First-principles data

Within RPBE//r²SCAN+rVV10, the reaction O-SiMe2(NMe2)* + MeOH → O-SiMe2(OMe)* + HNMe2 (co-reactant's ligand exchange; following O-H* + SiMe2(NMe2)2 → O-SiMe2(NMe2)* + HNMe2; the grafted Si is bonded to one O of the surface) on α-cristobalite SiO2(101) surface with a single-silanol density of 4.9 nm⁻² (1.63 nm² simulation cell) (remark: not checked against measurements; the by-product is still bonded) is found to have a product-complex energy relative to the separated reactants (products adsorbed, not yet desorbed) of 1.13 eV.
Within r²SCAN+rVV10, the reaction CH3* + H* → CH2* + H2(g) (elimination from an adsorbed fragment; the group's H leaves with the other site's H, and its C atom bonds to that site) at an atom of a step's edge and a top atom bonded to it (Si-CH3 and C-H) on stepped 4H-SiC(000-1) surface with bilayer steps, H-terminated except at the reaction site (2.62 nm² simulation cell) (remark: not checked against measurements) is found to have a reaction energy including product desorption of 3.30 eV, an energy of reaction to the adsorbed products (desorption not included) of 3.23 eV and a desorption energy of the gas-phase product of 0.06 eV.
Within optB88-vdW//r²SCAN+rVV10, the reaction RuO3(OH)* + H2 → RuHO3* + H2O on Cu2O(100) with 5.6 bridging OH per nm² (a model of copper's native oxide), carrying the product of O-H* + RuO4 → O-RuO3(OH)* (1.43 nm² periodic slab model) (remark: not checked against measurements; its electronic state is in doubt; the precursor's own reaction is doubtful) is found to have a ΔE_rxn (separated reactants → adsorbed products) of -0.43 eV and an E_des of the gaseous product of 0.52 eV.
Al(CH3)3_ads + MoCl4_ads → Al(CH3)3Cl_ads + MoCl3_ads over Mo(110) was studied in RPBE//rev-vdW-DF2 (remark: this method puts whole depositions too far uphill; a pose with a barely broken bond is lower), where its Δ_rE for separately adsorbed species equals 0.72 eV.